DFT results

Formula	Space group	Case	Method	Result
wurtzite AlN	P63mc	Ca on Al's site next to Li on Al's site, charge 0, spin 1/2, about C1 symmetry	PBEsol on HSE06 geometries	net spin on all the Al atoms 0.06 electrons; net spin on all the Ca atoms 0.01 electrons; net spin on all the Li atoms 0.05 electrons; net spin on all the N atoms 0.87 electrons
alpha-Al2O3	R-3c	Ge on Al's site next to Zn on Al's site, charge +1, spin 1/2, about C1 symmetry	PBEsol on HSE06 geometries	net spin on all the Al atoms 0.00 electrons; net spin on all the Ge atoms 0.00 electrons; net spin on all the O atoms 0.86 electrons; net spin on all the Zn atoms 0.14 electrons